Computed values

Q: What does hybrid DFT (HSE06) give for triclinic Lu$_2$B$_4$O$_9$ in P-1, triclinic?
A: The calculated least direct gap is 7.78 eV, the density is 6.65 g/cm³ and the energy above competing phases is 24 meV/atom.

Q: What does DFT (PBE) give for orthorhombic CaNiC$_2$ in Amm2, orthorhombic?
A: The density is 4.02 g/cm³, the energy above competing phases is -25 meV/atom, the cohesive energy is 5.77 eV/atom and the states at Fermi level is 0.16 per eV per atom.

Q: What does r2SCAN linear response give for BiAlIrO6 in P312 (transition: Néel)?
A: The Curie-Weiss temperature by linear response is -519 K.

Task: estimate the DD-r2SCANH with spin-orbit coupling result for rhombohedral CsRb$_2$BiF$_6$ in R3, rhombohedral.
Answer: excess of the least direct gap over the band gap by DD-r2SCANH 0.05 eV

Task: estimate the r2SCAN+rVV10 result for triclinic Hg$_4$O$_3$Br in P-1, triclinic.
Answer: volume 20 Å³/atom

Q: What does DFT (r2SCAN) give for tetragonal MgFe$_2$As$_2$ in P-4m2, tetragonal?
A: The formation energy is -0.2 eV/atom.

Task: estimate the DFT (PBE) result for Ta6W4Al5 in Cmmm.
Answer: volume 16 Å³/atom

Q: What does DFT (r2SCAN) give for monoclinic Sr$_2$BN$_2$(N$_3$) in C2/m, monoclinic?
A: The density is 2.94 g/cm³ and the cohesive energy is 5.01 eV/atom.

Q: What does r2SCAN, of the electrons alone give for ZrH2Si2O5 in C2?
A: The refractive index is 1.596 and the birefringence is 0.062.

Experiment gives CrO3 (Ama2) a density of 2.74 g/cm³. Experiment gives CrO3 (rhombic, Ama2) a cohesive energy of 4.4911 eV per atom (0 K).
Task: estimate the DFT (r2SCAN) result for CrO3 in Ama2 (no spin).
Answer: density 2.82 g/cm³ and cohesive energy 4.64 eV/atom

In experiments on Ce3Si2 (P4/mbm), the density is 5.979 g/cm³ (X-ray).
Task: estimate the DFT (r2SCAN) result for Ce3Si2 in P4/mbm.
Answer: density 6.13 g/cm³, energy above competing phases 12 meV/atom, cohesive energy 4.89 eV/atom and states at Fermi level 0.92 per eV per atom

Q: What does r2SCAN+rVV10 give for Tl3La2Br15 in R32?
A: The density is 2.82 g/cm³, the energy above competing phases is 115 meV/atom and the cohesive energy is 3.04 eV/atom.